PBEsol predicts that tetragonal Sr4BiTe2Br [I4/mmm] (remark: without LO-TO splitting) has a highest zone-center phonon frequency of 130 cm-1.
PBEsol gives RuCoCu [P-3m1] (remark: without LO-TO splitting) a highest zone-center phonon frequency of 273 cm-1.
SevenNet-l3i5+D3(BJ) (machine-learned potential) predicts that monoclinic ordered MgGe0.5Si0.5O3 [P2_1/c] (remark: without LO-TO splitting) has a highest zone-center phonon frequency of 777 cm-1.
SevenNet-0 (machine-learned potential) gives monoclinic BaAgF6 [C2/m] (remark: doubtful; without LO-TO splitting) a highest zone-center phonon frequency of 429 cm-1.
PBEsol predicts that orthorhombic Sc3GaO [Cmcm] (remark: without LO-TO splitting) has a highest zone-center phonon frequency of 412 cm-1.
PBEsol predicts that triclinic W2RuSe4 [P-1] (remark: without LO-TO splitting) has a highest zone-center phonon frequency of 307 cm-1.
PBEsol predicts that K2AgVCl6 [P-3m1] (remark: without LO-TO splitting) has a highest zone-center phonon frequency of 316 cm-1.
PBEsol gives cubic CuSnSb [F-43m] (remark: without LO-TO splitting) a highest zone-center phonon frequency of 115 cm-1.